DFT results

[DFT (r2SCAN)] ZnO:Sc (P6_3mc, N_Sc = 5.9×10²⁰ cm⁻³, substitutional on 1.39% of the Zn sublattice), periodically repeated neutral dopants, lattice constants fixed at the undoped r2SCAN values, no SOC (remark: not checked against measurements): shift of the valence band maximum on doping, referenced to the host atomic cores = -0.022 eV, unfolded spectral weight of the valence band maximum = 96 %, Sc share of the VB edge = 0.1 %, CBM shift upon doping, with host-core alignment = 0.007 eV, spectral weight PKm(k) of the conduction band edge state = 99 %, Sc share of the CB edge = 0.6 %
[TASK on r2SCAN geometries] cubic SrTiO3 (Pm-3m) with La on 6.25% of the Sr sites (1.0×10²¹ cm⁻³), periodic array of neutral dopants, at the undoped r2SCAN lattice, no spin-orbit coupling (remark: not checked against measurements; forms that distort the whole host were lower): shift of the valence band maximum on doping, referenced to the host atomic cores = -0.062 eV, unfolded spectral weight of the valence band maximum = 99 %, La share of the VB edge = 0.2 %, CBM shift upon doping, with host-core alignment = 0.068 eV, spectral weight PKm(k) of the conduction band edge state = 100 %, La share of the CB edge = 0.2 %
[TASK on r2SCAN geometries] rutile GeO2 (P42/mnm) with Ta on 6.25% of the Ge sites (2.2×10²¹ cm⁻³), periodic array of neutral dopants, at the undoped r2SCAN lattice, no spin-orbit coupling (remark: not checked against measurements): shift of the valence band maximum on doping, referenced to the host atomic cores = -0.043 eV, unfolded spectral weight of the valence band maximum = 99 %, Ta share of the VB edge = 0.1 %, Ev(minority spin) − Ev(majority spin) = -0.007 eV, CBM shift upon doping, with host-core alignment = 0.272 eV, spectral weight PKm(k) of the conduction band edge state = 90 %
[TASK on r2SCAN+rVV10 geometries] 2H-stacked MoSe2 (P63/mmc) in which chlorine substitutes for 1.56% of the selenium atoms (impurity density 5.0×10²⁰ cm⁻³), no SOC, bulk layered, periodic neutral dopants at the undoped r2SCAN+rVV10 lattice constants, 3m site (remark: not checked against measurements; another form is close in energy, and other methods may prefer it; its carriers are neither clearly free nor bound): shift of the valence band maximum on doping, referenced to the host atomic cores = -0.017 eV, unfolded spectral weight of the valence band maximum = 99 %, Cl share of the VB edge = 0.2 %, Ev(minority spin) − Ev(majority spin) = 0.029 eV
[TASK on r2SCAN+rVV10 geometries] 2H-stacked MoS2 (P63/mmc) in which nitrogen substitutes for 1.56% of the sulfur atoms (impurity density 5.8×10²⁰ cm⁻³), neutral dopants periodically arranged in the layered bulk, cell fixed to the undoped r2SCAN+rVV10 one, spin-orbit interaction omitted (remark: not checked against measurements): shift of the valence band maximum on doping, referenced to the host atomic cores = 0.140 eV, unfolded spectral weight of the valence band maximum = 84 %, N share of the VB edge = 4.2 %, CBM shift upon doping, with host-core alignment = 0.040 eV, spectral weight PKm(k) of the conduction band edge state = 95 %, N share of the CB edge = 0.1 %
[LAK on r2SCAN geometries] I-doped wurtzite CdSe (P6₃mc) with I on 1.39% of the Se sites (2.4×10²⁰ cm⁻³), ordered doping with neutral centers, lattice parameters constrained to undoped r2SCAN+rVV10 values, excluding spin-orbit coupling (remark: not checked against measurements): shift of the valence band maximum on doping, referenced to the host atomic cores = -0.018 eV, unfolded spectral weight of the valence band maximum = 99 %, I share of the VB edge = 0.2 %, CBM shift upon doping, with host-core alignment = -0.011 eV, spectral weight PKm(k) of the conduction band edge state = 100 %, I share of the CB edge = 0.4 %
[LAK on r2SCAN+rVV10 geometries] 2H-stacked MoTe2 (P63/mmc) in which fluorine substitutes for 2.08% of the tellurium atoms (impurity density 5.4×10²⁰ cm⁻³), bulk van der Waals crystal, ordered neutral dopants, lattice fixed at undoped-host r2SCAN+rVV10 values, m (Cs) site, without spin-orbit coupling (remark: not checked against measurements; another form is close in energy, and other methods may prefer it): shift of the valence band maximum on doping, referenced to the host atomic cores = -0.001 eV, unfolded spectral weight of the valence band maximum = 97 %, F share of the VB edge = 0.2 %, Ev(minority spin) − Ev(majority spin) = 0.018 eV, CBM shift upon doping, with host-core alignment = 0.012 eV, spectral weight PKm(k) of the conduction band edge state = 91 %
[TASK on r2SCAN geometries] Sb-doped α-Ga2O3 (space group R-3c), 1.56% Sb on the Ga sublattice, 6.5×10²⁰ cm⁻³, periodically repeated neutral dopants, lattice constants fixed at the undoped r2SCAN values, no SOC (remark: not checked against measurements): shift of the valence band maximum on doping, referenced to the host atomic cores = -0.007 eV, unfolded spectral weight of the valence band maximum = 98 %, Sb share of the VB edge = 0.2 %, CBM shift upon doping, with host-core alignment = 0.173 eV, spectral weight PKm(k) of the conduction band edge state = 87 %, Sb share of the CB edge = 2.4 %